First-principles data

According to r2SCAN+U, SrCoF4 in I41/a has a number of electrons in occupied 3d states per Co atom of 7.1, a Co 3d-band center vs. VBM (occupied states) of -2.15 eV, a number of electrons in occupied 2p states per F atom of 5.8 and a F 2p-band center vs. VBM (occupied states) of -3.43 eV. At the r2SCAN meta-GGA level, KBi(SO4)Cl2 in P212121 shows an average Bader volume of K of 21.3 Å^3, an average Bader volume of Bi of 19.5 Å^3, an average Bader volume of S of 3.5 Å^3, an average Bader volume of Cl of 33.3 Å^3 and an average Bader volume of O of 16.1 Å^3. According to r2SCAN meta-GGA, the 99Ru Mössbauer spectrum of Ru5AlGe4 in P4/mmm has a mean isomer shift δ with respect to metallic ruthenium of -0.60 mm/s. According to r2SCAN meta-GGA, Pu5Ga3 in I4/mcm has a density of 12.4 g cm⁻³. According to r2SCAN+rVV10, Tl2TcOF5 in Fmm2 has a calculated SOC-corrected band gap of 0.00 eV. According to r2SCAN meta-GGA, ScZrFe2 in Fm-3m has a bare intraband plasma frequency ħω_p of 3.35 eV, a position of the lowest plasmon resonance of 14.00 eV, a negative of the ratio of the real to the imaginary part of the permittivity at 633 nm of 0.07, a solar absorptance of an opaque sample of 42 %, a T_vis of a 10 nm film of 24 % and an absorptive part ε_2 of the interband dielectric function averaged from 800 to 2500 nm of 33. According to r2SCAN meta-GGA, NdCrB4 in Pbam has a K_0 of 192 GPa. At the r2SCAN meta-GGA level, Mn2Ir9Zn in P4/mmm shows a formation energy from the elements of -0.14 eV per atom. At the r2SCAN meta-GGA level, LaPd6Te2 in I4mm shows a V/N of 20.4 Å3/atom. At the r2SCAN meta-GGA level, YCrS3 in Pnma shows a main component V_zz of the EFG tensor at Y of -5.89 ×10²¹ V/m², an electric field gradient asymmetry η at the yttrium nucleus of 0.34, a main component V_zz of the EFG tensor at Cr of 2.18 ×10²¹ V/m², an electric field gradient asymmetry η at the chromium nucleus of 0.42, an absolute value of eQV_zz/h at the chromium nucleus of 7.92 MHz and a position of the highest-frequency peak in the chromium NQR spectrum of 4.07 MHz. According to r2SCAN meta-GGA, Sc4Bi2N in I4/mmm has a shear modulus μ of 39.2 GPa, an E of 101 GPa, a Poisson coefficient of 0.29, a density of 6.86 g cm⁻³, a hydrostatic bulk modulus of 78.2 GPa and a universal anisotropy of 1.2. According to r2SCAN+U, SrLaFeRuO6 in Pc has a stiffness coefficient c44 of 81.3 GPa, a stiffness coefficient c55 of 73.4 GPa, a stiffness coefficient c66 of 83.0 GPa, a stiffness coefficient c15 of -13.2 GPa, a stiffness coefficient c25 of 2.4 GPa and a stiffness coefficient c35 of 5.2 GPa. According to r2SCAN meta-GGA, Zr6ON in R-3 has a nearest-neighbour bond length d(Zr–N) of 2.25 Å and a nearest-neighbour bond length d(Zr–O) of 2.28 Å. At the r2SCAN meta-GGA level, Sc6GeS3 in P21/m shows a formation energy from the elements of -1.46 eV per atom. At the r2SCAN meta-GGA level, Ca2Cu3Ga6 in P-62m shows an interband ε_2 at 3 eV of 11 and an interband ε_2 at 5 eV of 5.2. According to r2SCAN meta-GGA, Co5Zn2GaB2 in P4/mbm has an average partial charge on cobalt by Bader partitioning of -0.13 e, an average partial charge on zinc by Bader partitioning of 0.53 e, an average partial charge on gallium by Bader partitioning of 0.16 e and an average partial charge on boron by Bader partitioning of -0.29 e.